{"formula": "monoclinic BaAs2S4", "sg": "Cc", "xc": "r2SCAN+rVV10 shifted to the HSE06 gap", "589 nm index of refraction with vibration direction nearly normal to (001)": 2.49, "refractive index at 589 nm for light polarized at 7° to a": 2.79, "refractive index along the b axis at 589 nm": 2.81}
{"formula": "C15H22O2", "sg": "C2", "xc": "r2SCAN+rVV10 shifted to the HSE06 gap", "refractive index along the b axis at 589 nm": 1.64, "refractive index at 589 nm for light polarized at 42° to a": 1.66, "589 nm refractive index for polarization 33° off the c-axis": 1.76}
{"formula": "orthorhombic Cr2MgAg2O8", "sg": "Amm2", "xc": "r2SCAN shifted to the HSE06 gap", "n (E ∥ a, λ = 589 nm)": 2.39, "refractive index along the b axis at 589 nm": 2.67, "real part of the refractive index for E ∥ c at 589 nm": 2.62}
{"formula": "K2SnAs2", "sg": "Ibam", "xc": "r2SCAN+rVV10 shifted to the HSE06 gap", "n (E ∥ a, λ = 589 nm)": 2.94, "refractive index along the b axis at 589 nm": 3.09, "real part of the refractive index for E ∥ c at 589 nm": 3.28}
{"formula": "monoclinic NbCs2F7", "sg": "C2/c", "xc": "r2SCAN shifted to the HSE06 gap", "589 nm refractive index for polarization 19° off the c-axis": 1.54, "refractive index along the b axis at 589 nm": 1.56, "refractive index at 589 nm for light polarized at 61° to a": 1.57}
{"formula": "orthorhombic ScAuOSe", "sg": "P222_1", "xc": "r2SCAN shifted to the HSE06 gap", "n (E ∥ a, λ = 589 nm)": 2.96, "refractive index along the b axis at 589 nm": 2.84, "real part of the refractive index for E ∥ c at 589 nm": 2.98}
{"formula": "tetragonal WLi2SiN4", "sg": "I-4", "xc": "r2SCAN shifted to the HSE06 gap", "no(589 nm)": 2.31, "real part of the refractive index for E ∥ c at 589 nm": 2.38}
{"formula": "trigonal Ir2RaO6", "sg": "P-31m", "xc": "r2SCAN shifted to the HSE06 gap", "no(589 nm)": 5.39, "real part of the refractive index for E ∥ c at 589 nm": 2.33}
{"formula": "orthorhombic NH4PbI3", "sg": "Pnma", "xc": "r2SCAN shifted to the HSE06 gap + spin-orbit coupling", "n (E ∥ a, λ = 589 nm)": 2.51, "refractive index along the b axis at 589 nm": 2.62, "real part of the refractive index for E ∥ c at 589 nm": 2.51}
{"formula": "C14H18F6N2O2", "sg": "P-1", "xc": "r2SCAN+rVV10 shifted to the HSE06 gap", "589 nm index of refraction with vibration direction nearly normal to (001)": 1.53, "refractive index at 589 nm for light polarized at 12° to a": 1.57, "refractive index at 589 nm in a direction 6° from the b axis": 1.69}
{"formula": "rhombohedral NbBaF6", "sg": "R-3m", "xc": "r2SCAN shifted to the HSE06 gap", "no(589 nm)": 1.62, "real part of the refractive index for E ∥ c at 589 nm": 1.64}
{"formula": "orthorhombic HgMgLi2F8", "sg": "Cmmm", "xc": "r2SCAN shifted to the HSE06 gap", "n (E ∥ a, λ = 589 nm)": 5.77, "refractive index along the b axis at 589 nm": 2.09, "real part of the refractive index for E ∥ c at 589 nm": 2.66}
{"formula": "monoclinic MgCu2SiTeSe3", "sg": "Cm", "xc": "r2SCAN shifted to the HSE06 gap", "refractive index along the b axis at 589 nm": 2.89, "n (E ∥ a, λ = 589 nm)": 2.99, "refractive index along c* at a wavelength of 589 nm": 3.18}
{"formula": "monoclinic C10H18N8S2", "sg": "C2/c", "xc": "r2SCAN+rVV10 shifted to the HSE06 gap", "589 nm refractive index for polarization 8° off the c-axis": 1.65, "refractive index along the b axis at 589 nm": 1.71, "refractive index n for 589 nm light polarised nearly normal to the b–c plane": 1.85}
{"formula": "monoclinic SnRb2SeS2", "sg": "C2/m", "xc": "r2SCAN+rVV10 shifted to the HSE06 gap", "refractive index along the b axis at 589 nm": 2.01, "refractive index at 589 nm for light polarized at 49° to a": 2.11, "589 nm refractive index for polarization 13° off the c-axis": 2.21}
{"formula": "monoclinic C24H12Cl4O8S8", "sg": "C2/m", "xc": "r2SCAN+rVV10 shifted to the HSE06 gap", "refractive index n for 589 nm light polarised nearly normal to the b–c plane": 1.40, "589 nm refractive index for polarization 9° off the c-axis": 2.07, "refractive index along the b axis at 589 nm": 3.29}
{"formula": "glaserite-type V2YbK3O8", "xc": "r2SCAN shifted to the HSE06 gap", "no(589 nm)": 1.72, "real part of the refractive index for E ∥ c at 589 nm": 1.77}
{"formula": "tetragonal AgRb3I2", "sg": "I4/mmm", "xc": "r2SCAN+rVV10 shifted to the HSE06 gap", "no(589 nm)": 2.44, "real part of the refractive index for E ∥ c at 589 nm": 2.05}
{"formula": "triclinic C13H12AgN3S2", "sg": "P-1", "xc": "r2SCAN+rVV10 shifted to the HSE06 gap", "refractive index at 589 nm in a direction 36° from the b axis": 1.83, "589 nm refractive index for polarization 46° off the c-axis": 1.94, "refractive index at 589 nm for light polarized at 30° to a": 1.98}
{"formula": "monoclinic Pt2CdNa2O6", "sg": "C2/m", "xc": "r2SCAN shifted to the HSE06 gap", "refractive index along c* at a wavelength of 589 nm": 2.07, "refractive index along the b axis at 589 nm": 2.42, "n (E ∥ a, λ = 589 nm)": 2.42}
{"formula": "monoclinic BaScAs2O8", "sg": "C2/m", "xc": "r2SCAN shifted to the HSE06 gap", "589 nm refractive index for polarization 17° off the c-axis": 1.72, "refractive index along the b axis at 589 nm": 1.73, "refractive index at 589 nm for light polarized at 23° to a": 2.09}
{"formula": "monoclinic SrBaB2O5", "sg": "P2_1/c", "xc": "r2SCAN shifted to the HSE06 gap", "n (E ∥ a, λ = 589 nm)": 1.65, "refractive index along the b axis at 589 nm": 1.68, "refractive index along c* at a wavelength of 589 nm": 1.69}
{"formula": "Rb2NaAsCl6", "sg": "I4/m", "xc": "r2SCAN+rVV10 shifted to the HSE06 gap", "no(589 nm)": 1.93, "real part of the refractive index for E ∥ c at 589 nm": 1.94}
{"formula": "monoclinic NHS2O4F2", "sg": "P2_1", "xc": "r2SCAN+rVV10 shifted to the HSE06 gap", "589 nm refractive index for polarization 31° off the c-axis": 1.52, "refractive index along the b axis at 589 nm": 1.56, "refractive index at 589 nm for light polarized at 18° to a": 1.59}